Simulation summary

HSE predicts that Lu2Sn2O7 [Fd-3m, no. 227] has a calculated least direct gap of 4.40 eV.

r²SCAN gives vacancy-ordered double perovskite Cs2SnBr6 a formation energy of -1.45 eV/atom.

r²SCAN+rVV10 gives Sc3Ir5Si2 [P4/mbm, no. 127] a magnetic moment of 0.00 μB/atom.

r²SCAN gives antiperovskite Pr3InN (remark: 4f levels left out) a calculated band gap of 0.00 eV.

HSEsol predicts that MgZn7Sn8As16 [I-4, no. 82] has a density of 5.46 g/cm³ and an energy above competing phases of 3 meV/atom.

r²SCAN predicts that MoCoB [Pnma, no. 62] has a density of 9.11 g/cm³, an energy above competing phases of 4 meV/atom, a cohesive energy of 5.87 eV/atom and a states at Fermi level of 0.26 per eV per atom.

r²SCAN+D4 predicts that Ta4SeS [P4mm, no. 99] has a magnetic moment of 0.00 μB/atom.

r²SCAN predicts that Ti9O2N4 [P-3c1, no. 165] (remark: with most of the surface rearranged) has an elongation of the equilibrium shape of 1.12, a flatness of the equilibrium shape of 1, a mean surface energy of the equilibrium shape of 2.15 J/m², a formation energy of a 5 nm particle of -1.659 eV per atom and a sphericity of the equilibrium shape of 0.95.

r²SCAN predicts that Rh2AlSi2 [P-3m1] has a magnetic moment of 0.00 μB/atom.

optB86b-vdW gives Zr2GeAsTe2 [P-4m2] a magnetic moment of 0.00 μB/atom.

G0W0@r²SCAN predicts that Zn2GeSe4 [I-42m, no. 121] has a calculated band gap by G0W0 of 2.88 eV.

HSE predicts that the neutral point defect v_Se in MgCd4Se5 [I-4, no. 82] (Se-rich limit) has a formation energy of 3.09 eV.

r²SCAN+rVV10 gives the (010) surface plane of wurtz-stannite Cu2HgSiS4 a surface energy of 0.37 J/m2.

the study of doping limits (r²SCAN, against HSE06's band edges) predicts that Nd4Cu2O7 [C2/m, no. 12] has a n-type doping limit below the conduction-band bottom of 2.37 eV.

r²SCAN predicts that dilute-limit Sc incorporation in Nb3B2 [P4/mbm, no. 127] has a heat of solution of Sc of 0.79 eV, a heat of solution of Sc at saturation of 0.79 eV and a change of volume by one atom of Sc of 1.6 Å³.

r²SCAN+rVV10 gives LaMg2Bi2 [P-3m1] a formation energy of -0.64 eV/atom.